Simulation summary

formula & symmetry & theory & remark & result \\
\hline
scandium indium aluminum sulfide ScInAl$_2$S$_6$ & R3 & MACE-MPA-0 (machine-learned potential) & - & C$_{44}$ 32.04 GPa; Poisson's ratio (Hill) 0.325; polycrystalline longitudinal sound velocity 6.184 km s⁻¹; v$_t$ (polycrystal) 3.152 km s⁻¹; Θ$_D$ (elastic) 389.7 K \\
lead mercury selenide PbHgSe$_2$ & P$\bar{6}$m2 & vdW-DF2 & doubtful: it includes the strain energy of another functional's geometry & ΔE$_f$ -0.14 eV atom⁻¹ \\
nickel monosilicide (NiSi) & P6$_3$/mmc & GGA-PBEsol & - & total DOS at the Fermi energy 0.480 states/eV per atom; average v$_F$ 6.944 10⁵ m/s; relative total energy (Pnma phase taken as zero) 547.4 meV/atom \\
Ni-Ga compound Ni$_3$Ga & Pm$\bar{3}$m & GGA-PBEsol & - & atomic volume 11.0 Å³/atom \\